DFT-HSE06 gives an O dangling bond (backed by one Si) near the interface of SiO2 on 3C-SiC(001) (3.6 Å from interface 1 on the amorphous SiO$_2$ side) (remark: one site in one model; its depth differs with its charge; this method missed its lab check; includes rebonding) a vertical level above valence band of 3C-SiC (charge 0 to -1) of 2.55 eV, a relaxation energy after the vertical transition from charge 0 to -1 of 1.27 eV and a mass-weighted displacement ΔQ between charge states 0 and -1 of 6.6 amu^½ Å.